Calculated properties

formula & space group & case & method & remark & result \\
\hline
alpha-quartz silicon dioxide & P3$_{2}$21, no. 154 & substitutional Ir on the Si site (Ir$_{\mathrm{Si}}$), spin state with total moment 2 μB for defect charge -1 and 1 μB for defect charge -2 & HISS + one-dimensional multiphonon theory with HSE06 coupling & from an extrapolated curve; the repulsion is overstated; such values missed their lab check badly, and real capture can be far faster & σ$_{n}$ (direct multiphonon, 300 K, q = -1) 3.8e-21 cm² \\
surface reaction MoO(NH$_{2}$)(OH)(ads) → MoO(NH$_{2}$)(ads) + OH(ads) on Mo/N-terminated β-Mo$_{2}$N(001) & - & - & harmonic transition-state theory on r2SCAN+rVV10//rev-vdW-DF2 & the same calculation in rev-vdW-DF2 missed its lab check on barriers & log10 k$_{fwd}$ (s⁻¹) at 200 °C 8.7; log10 k$_{fwd}$ (s⁻¹) at 300 °C 9.5; log10 k$_{fwd}$ (s⁻¹) at 400 °C 10.1; base-10 logarithm of the per-site reverse rate constant in s⁻¹ at 300 °C and unit coverages 10.0 \\
a-InGaZnO$_{4}$ (low density, 5.24 g/cc) & - & Ga atom (neighbours O at 1.81, 1.82 and 1.82 Å; H at 1.72 Å; nearest metal Ga at 3.22 Å; 1.72 Å from the defect) at an O vacancy holding two H (charge +2; as one H on metal and a hydroxyl; the missing O was bonded to 2 Ga and 2 Zn; nearest metals Ga at 1.8 Å, Ga at 1.9 Å, Zn at 2.6 Å, Zn at 3.4 Å and Zn at 3.6 Å) & r2SCAN & such values missed their lab check; a learned potential made the glass; includes a lasting rearrangement of the glass & C_Q (e²qQ/h) of ⁷¹Ga 21.3 MHz; electric field gradient asymmetry parameter 0.84 \\
amorphous HfO$_{2}$ film surface with an areal OH density of 6.7/nm² & - & butanoic acid adsorbed, A = 1.19 nm², P = 10 Pa & transition-state theory on r2SCAN+rVV10 & not checked against measurements; one patch of a glass that a learned potential made & common logarithm of the fraction of sites occupied by the intact molecule at equilibrium at 250 °C, disregarding reactions -0.1 \\
reaction of Mo(acac)3* with O* on Mo(110) to give Mo(CH$_{3}$C(O)CC(CH$_{3}$)O)(acac)2* and OH* & - & acac: acetylacetonate & RPBE//rev-vdW-DF2 & the barrier may be too low, as DFT didn't follow the whole path & E$_{TS}$ − E$_{IS}$, with the reactants adsorbed separately as the initial state 1.80 eV \\
W in place of one Ti atom 4.7 Å below the Si-terminated C54-TiSi2(111) surface & - & axes a < b < c & rev-vdW-DF2 & this method missed its lab check on pure metals; the clean surface is partly reconstructed & substitution energy E$_{sub}$ (W on the Ti site, elemental solid reference states) 0.82 eV \\
4H-silicon carbide & - & substitutional F on the C site (F$_{\mathrm{C}}$), k configuration on the C sublattice, M(q = +2) = 1 μ_B, M(q = +1) = 0 μ_B & r2SCAN & one charge is never the lowest (negative U); other motions may carry the capture; such barriers missed their lab check, and real ones can be far lower & activation barrier for capture of an electron at charge +2, Marcus model 0.39 eV \\
Si(100)(2×1)-H, one H atop each dimer atom & - & etch step (*Si)Si(OH)3 + H2O2(g) → *Si(OH) + Si(OH)4(g) (H2O2 breaking the last Si-Si back bond; once the site has reacted with 2 H2O), surface area of 1.18 nm² per cell & ωB97M-V//r2SCAN+rVV10 & not checked against measurements & binding energy of the reactant on the surface before reaction (negative if bound) -0.46 eV; energy of reaction between the separated reactants and the separated products -5.17 eV; reaction energy to the adsorbed products, referenced to the separated reactants, excluding desorption -5.85 eV; E$_{des}$ of the gaseous product 0.67 eV \\
reaction NH3* → NH2* + H* on Ru(0001) precovered with 1.3 dmpd per nm² & - & 1.59 nm² cell, dmpd: 2,4-dimethylpentadienyl & harmonic transition-state theory on rev-vdW-DF2 & this method missed its lab check on clean surfaces' barriers; any barrier to entering the layer is left out & log10 of the reactive uptake coefficient at 300 °C, excluding site blocking by the layer -3.3 \\
gas-phase dissociation LaCl2(NEtMe) → LaCl(NEtMe) + Cl & - & - & B2GP-PLYP-D3(BJ)//ωB97X-D3(BJ) & not checked against measurements & energy required to break the bond at T = 0 K 5.41 eV \\